Computed values

Q: What does r2SCAN meta-GGA give for a periodically ordered alloy containing 1 S_Si per 16 Si lattice sites in elemental silicon (Fd-3m) (neutral Si15S supercell, space group R3m, uniaxial tension along [111], all other stress components relaxed) (remark: the cell distorts with no load, and only one orientation of that was followed; a metastable form, as the cell has a lower one with no load)?
A: The transverse strain (along [1-10], at 1% tensile strain) is -0.2 %, the transverse strain (along [1-10], at 2.5% tensile strain) is -0.5 %, the transverse strain (along [1-10], at 5% tensile strain) is -0.9 %, the transverse strain (along [1-10], at 7.5% tensile strain) is -1.3 %, the transverse strain (along [1-10], at 10% tensile strain) is -1.6 % and the transverse strain (along [1-10], at 12.5% tensile strain) is -1.8 %.

Task: estimate the PBEsol ΔSCF on r2SCAN+rVV10 geometries result for a Zn atom (bonded to 2 C, and to O of the surface) of intact adsorbed ZnEt2 on monoclinic HfO2(001) after fluorination, with 7.6 F atoms/nm² in bridge sites (adsorbate coverage of 0.95 per nm²) (remark: its lab check passed, but had no case like this; one of several forms of this termination; the surface is metastable, as it has a lower form; its calibration, in a metal, may not carry over).
Answer: core-level Zn 2p3/2 binding energy (from the vacuum level of the adsorbate-free surface, calibrated to one measured line) 1027.21 eV